DFT results

[LAK with a full core hole on r2SCAN geometries] amorphous InGaZnO4 cooled from the melt at 3 K/ps, O atom (neighbours Zn at 1.96 Å (which has 4 O), In at 2.04 Å (4 O), In at 2.13 Å (6 O), Zn at 2.15 Å (3 O); 2.62 Å from the defect) at an O vacancy (charge 0; the missing O was bonded to 1 In, 1 Ga and 2 Zn; nearest metals Zn at 1.7 Å, Ga at 1.8 Å, Zn at 2.3 Å, In at 2.4 Å and Zn at 2.9 Å), broadening = 1 eV, energy calibrated to expt. ZnO peak (remark: not checked against measurements; a learned potential made the glass): oxygen K-edge photoabsorption cross section at peak 1 of 4 = 0.97 Mb, O K-edge XANES peak height (absolute cross section, 2nd of 4 peaks) = 0.78 Mb, O K-edge absorption cross section at the 3rd of 4 peaks = 0.52 Mb, O K-edge absorption cross section at the 4th of 4 peaks = 0.36 Mb